When tetragonal YPd₄Sb₂ in P4₂/mnm is calculated with r2SCAN, the lattice constant a is 7.881 Å, the c-axis lattice parameter is 4.326 Å, the ρ_calc is 9.369 g/cm^3, the average nearest-neighbor distance ⟨d_NN⟩ is 2.737 Å and the smallest interatomic separation is 2.668 Å.

We ran PBEsol on the neutral Cr vacancy (V_Cr) (site 1 of 2) in rhombohedral Cr₄BiSe₈ in R3̄m (cell size N_atoms = 26) and found that its electronic density of states near the Fermi level (within about 0.4 eV) is 0.455 states/eV per atom, its spin polarization around the Fermi energy is 71.53 %, its total magnetization of the cell is 16.35 Bohr magnetons and its largest local spin magnetic moment μ_spin is 2.780 Bohr magnetons.